- Ta2MoO6 (110) (space group No. 12), O termination above O and Ta: DFT-r2SCAN direction-averaged surface stress (tensile positive) -0.1 N/m